Task: estimate the PBE0-D3(BJ)//ωB97X-D3(BJ) result for gaseous NbI⁻ (sextet, anion of: niobium monoiodide) (remark: a ground state's spin is unsure).
Answer: E_elec(S = 3/2) − E_elec(S = 5/2) 0.51 eV